Calculated properties

According to hybrid DFT (HSE06), the (001) surface plane of CuMn2As2O8 (P-1, #2) (6.2 Å thick layer) has a max. atomic spin moment ms of 4.273 μB.

According to PBEsol+SOC, RbCaVCl6 (P312) has a max. atomic spin moment ms of 1.867 μB and a maximum magnitude of the site-projected orbital moment of 0.225 μB.